Simulation summary

At the HSE06 on r2SCAN geometries level, a Ga atom (bonded to 4 O; 3.94 Å from the defect) at an O vacancy with one H 2.3 Å away (charge -1; as H on metal; the missing O was bonded to 3 In and 1 Ga; the metals nearest to the vacant site are In at 1.9 Å, In at 1.9 Å, Ga at 2.1 Å, In at 2.6 Å and Ga at 3.6 Å) in glassy InGaZnO4 (remark: such values missed their lab check; a learned potential made the glass; it may ionize in a larger cell; metals trap two of the electrons, and in HSE06 such forms are almost never as stable as charge +1) shows a ⁷¹Ga NMR quadrupolar coupling parameter C_Q of -16.5 MHz. At the HISS level, Bi on Si's site next to interstitial Si in diamond cubic Si (Fd-3m) (net spin 0 μB at charge +1 and 1 μB at charge 0, in a metastable form at charge 0) (remark: from an extrapolated curve; such barriers missed their lab check, and real ones can be far lower) shows an Eb,n (classical, CC diagram, q = +1 before capture) of 0.10 eV. According to HSE06, tetragonal Hf0.5Zr0.5O2:Sr,Nb (P42/nmc, 6.25% Sr and 12.5% Nb relative to all cations) (stress-free, one quasi-random Hf13Zr13Nb4Sr2O64 cell) (remark: not checked against measurements; the tetragonal cell is distorted, and is tetragonal only on average) has a calculated energy gap (counting any defect levels) of 4.95 eV. At the harmonic transition-state theory on RPBE//rev-vdW-DF2 level, the reaction Si2Cl6* → 2 SiCl3* on Si-terminated CoSi2(111) precovered with 1.3 iPr-amd per nm² (1.49 nm² cell, iPr-amd: N,N'-diisopropylacetamidinate) (remark: only an estimate, as no saddle converged; may be too fast, as any rise to the separated fragments isn't counted) shows a log10 of the reactive sticking probability at 300 °C, assuming no blocking by the layer of -36.9. At the PBEsol on HSE06 geometries level, Si on Ge's site next to interstitial H in diamond-cubic Ge (Fd-3m) (at the measured lattice, charge 0, spin 1/2, about C3v symmetry, nucleus: Ge with 4 Ge at 2.44 to 2.45 Å, 8.41 Å from the atom with the most spin, mean of 3 alike) (remark: this charge is never the stable one; probably depends on the cell's size) shows a Voronoi atomic spin population ρ of 0.008 electrons. At the r2SCAN+rVV10//rev-vdW-DF2 level, the reaction AlI3* → AlI2* + I* on Al/Ni-terminated NiAl(110) precovered with 3.7 (Cp) per nm² (1.64 nm² cell) (remark: the same calculation in rev-vdW-DF2 missed its lab check on clean surfaces' barriers; an adsorbed state may be short-lived; it may split as it lands; the barrier may be too high, as the path starts above the reactants' lowest state; the saddle has no imaginary mode on a rigid slab) shows an ETS − EIS, with the adsorbed reactant as initial state of 1.63 eV. According to ωB97X-D3(BJ), gaseous Cr(C2H4)(CO)5⁺ (doublet, cation of: pentacarbonyl(ethylene)chromium) has a minimum Cr–C distance between central atom and ligand of 1.939 Å, a longest Cr–C distance from the central atom to a ligand of 2.321 Å, a minimum bond angle θ(C–Cr–C) of 88 degrees, a maximum C-Cr-C angle of 180 degrees, a smallest C-Cr-C2H4 angle of 90 degrees and a largest C-Cr-C2H4 angle of 180 degrees. At the ωB97M-V/C-PCM//B3LYP-D4 level, Si-O bond breaking by OH⁻(aq) in SiO2 modeled as a SiF3-OSiH3 cluster (1 further explicit water, etchant at 1 mol/L, associative path) (remark: this method missed its lab check; the change with temperature is unreliable; with so few waters the barrier may be far off) shows a log10(k_Eyring/s⁻¹) per bond at 80 °C with 1 mol/L etchant of 0.2.